NbRhSi (Pnma) / r2SCAN / square root of the a-axis mean-square displacement of Nb at 298 K: 0.055 Å / rms displacement of Nb along the b axis at 298 K: 0.064 Å / √⟨u_c²⟩ of Nb at 298 K: 0.056 Å / square root of the a-axis mean-square displacement of Rh at 298 K: 0.054 Å / rms displacement of Rh along the b axis at 298 K: 0.055 Å / √⟨u_c²⟩ of Rh at 298 K: 0.056 Å
NaSmTe₂ (R3̄m, No. 166) / r²SCAN+rVV10 / √⟨u_c²⟩ of Na at 298 K: 0.148 Å / r.m.s. amplitude of thermal vibration of Na transverse to the c-axis at T = 298 K: 0.159 Å / √⟨u_c²⟩ of Sm at 298 K: 0.122 Å / r.m.s. amplitude of thermal vibration of Sm transverse to the c-axis at T = 298 K: 0.100 Å / √⟨u_c²⟩ of Te at 298 K: 0.109 Å / r.m.s. amplitude of thermal vibration of Te transverse to the c-axis at T = 298 K: 0.105 Å